Computed values

ordered Zr₀.₆Hf₀.₄Se₂ in I4/mmm, No. 139 (under 1.5 GPa) was studied in PBE, where its lattice constant a equals 4.629 Å, its lattice constant c equals 32.72 Å, its density equals 6.729 g/cm³, its mean distance to the nearest neighbour equals 2.829 Å and its mean distance from the Se site to its 4 nearest neighbours equals 2.834 Å. orthorhombic Ag₃Sn was studied in PBE, where its lattice constant a equals 4.898 Å, its lattice constant b equals 6.058 Å, its lattice constant c equals 5.235 Å, its density equals 9.457 g/cm³, its mean distance to the nearest neighbour equals 2.982 Å and its shortest distance from Ag to its first shell of neighbours equals 2.973 Å. As measured, Ag3Sn (Pmmn) has a = 2.99, c = 4.81 Å (on the paper's own axes) and a density of 9.83 g/cm³ (aged filings). YGaAlN₃ in Cm, No. 8 was studied in PBEsol, where its lattice constant a equals 5.810 Å, its lattice constant b equals 10.18 Å, its lattice constant c equals 5.166 Å, its density equals 4.951 g/cm³, its mean distance to the nearest neighbour equals 1.964 Å and its β of the conventional cell equals 90.09 °. Within PBE, ordered Cd₀.₅Zn₀.₅O in R3m, No. 160 (+3% strain applied along the [0001] axis) is found to have a lattice constant a of 3.391 Å, a lattice constant c of 17.74 Å, a density of 5.913 g/cm³, a mean distance to the nearest neighbour of 2.060 Å, a shortest distance from Zn to its first shell of neighbours of 1.982 Å and a longest distance from Zn to its first shell of neighbours of 2.069 Å.